{"formula": "HfZrCoNi", "sg": "Amm2", "case": "(110) surface, 6.3 Å film", "xc": "r2SCAN", "average distance from each atom to its closest neighbor [Å]": 2.522, "film thickness (nucleus to nucleus) [Å]": 4.924, "minimum distance between any two atoms [Å]": 2.415}
{"formula": "NbHfTe₄", "sg": "P-3m1, no. 164", "xc": "r2SCAN", "electronic DOS in a window of about ±0.4 eV centered on the Fermi energy [states/eV per atom]": 0.435}
{"formula": "In₈Au", "sg": "I4/mmm, no. 139", "xc": "r2SCAN", "remark": "without LO-TO splitting", "maximum zone-center phonon frequency (no LO-TO splitting) [cm^-1]": 114}
{"formula": "SnTeS₄", "case": "V_Te⁰ in a sheet, 36-atom simulation cell", "xc": "LDA", "electron affinity [eV]": 6.29}
{"formula": "lithium indium pyrophosphate (LiInP₂O₇)", "sg": "P2₁, no. 4", "case": "Mg_Li, substitution level 1/6", "xc": "PBEsol+D3(BJ)", "remark": "doubtful: it includes the strain energy of another functional's geometry", "ΔE_sub [eV]": 1.24}
{"formula": "Ag2HgGeSSe3", "sg": "Cm", "case": "(010) surface, 16.6 Å film", "xc": "MS-B86bl", "VBM depth below vacuum [eV]": 5.72}
{"formula": "half-Heusler NiTiGe", "xc": "HISS", "longitudinal acoustic velocity (polycrystalline average) [km s⁻¹]": 6.712, "vt (polycrystal) [km s⁻¹]": 3.823, "elastic-constant Debye temperature TD [K]": 519.3}
{"formula": "Ga₃In₃SSe₅", "sg": "Cm, no. 8", "xc": "LDA", "conduction-band effective mass [mₑ]": 0.11}
{"formula": "hexagonal pentatitanium trisilicide", "case": "Bi_Si, substitution level 1/18", "xc": "MGGAC", "electronic DOS in a window of about ±0.4 eV centered on the Fermi energy [states/eV per atom]": 0.655}
{"formula": "Pb₂AlNaO₆", "sg": "R3, no. 146", "xc": "r2SCAN", "conduction-band effective mass [mₑ]": 0.28}
{"formula": "PdCo₃", "sg": "Pm-3m, no. 221", "xc": "PBEsol", "elastic stiffness coefficient c12 [GPa]": 171.5, "elastic stiffness coefficient c44 [GPa]": 150.4, "largest local spin magnetic moment μ_spin [μB]": 1.757, "Poisson's ratio from the Hill-averaged bulk and shear moduli": 0.284, "longitudinal acoustic velocity (polycrystalline average) [km s⁻¹]": 5.982, "vt (polycrystal) [km s⁻¹]": 3.284}
{"formula": "(110)-oriented In₃Hf₂Mg surface", "sg": "P4/mmm, no. 123", "case": "4.4 Å thick layer", "xc": "MACE-MPA-0 (machine-learned potential)", "surface formation energy [J m-2]": 0.95}